Simulation summary

anatase TiO2:Ce (I41/amd) with Ce_Ti on 1.56% of Ti sites, 4.6×10²⁰ cm⁻³, periodic dopants in the neutral charge state, lattice vectors of the r2SCAN-relaxed undoped host, spin-orbit effects omitted by LAK on r²SCAN geometries (remark: the same calculation in HSE06 missed its lab check) -> theoretical change in the band gap on doping (between the host-like band edges) 0.024 eV